DFT results

formula  symmetry  case  functional  r2SCAN-calculated critical temperature for superconductivity at a hole doping level of 0.05 per atom [K]  T_c (anisotropic, r2SCAN, 0.05 holes/atom) [K]  EPC constant λ at a p-type doping level of 0.05 holes/atom (r2SCAN)  r2SCAN ω_ln for hole doping of 0.05 per atom [meV]
w-BN  P63mc  carriers: holes, per-atom: 0.05  DFT (r2SCAN)  1.7  1.7  0.35  97.3
orthorhombic CdAs (cadmium arsenide)  Pbca  carriers: holes, per-atom: 0.05  DFT (r2SCAN)  0.0  0.0  0.29  10.7
Li2Sn2Te3  R-3m  carriers: holes, per-atom: 0.05  DFT (r2SCAN)  3.3  3.5  0.74  7.8
GaN  P42/mnm  carriers: holes, per-atom: 0.05  DFT (r2SCAN)  0.0  0.0  0.17  29.9